When trigonal MoReS8Sn2 in P3m1, No. 156 ((0001) biaxial strain, ε∥ = +3%, ε⊥ = 0) is calculated with PBE+D3(BJ), the average nearest-neighbour interatomic distance is 2.530 Å, the minimum first-shell distance around Re is 2.448 Å and the d_max from Re to its first coordination shell is 2.449 Å.